Simulation summary

formula & symmetry & system & functional & result \\
\hline
Zn2Ge2AsP3 & C2 & at 6 GPa & DFT-PBEsol & electron effective mass 0.35 mₑ \\
BiNiO5Pb & #12 & - & DFT (r2SCAN) & net spin moment 0.26 μB per atom \\
K2PdF4 (potassium tetrafluoropalladate(II)) & #139 & -1% equibiaxial strain in (001) & PET-OMat-S (machine-learned potential) & volume 17.5 Å^3/atom \\
NbSTe & P-6m2 & - & DFT (LDA) & DOS near EF (about ±0.2 eV) 1.081 states/eV per atom \\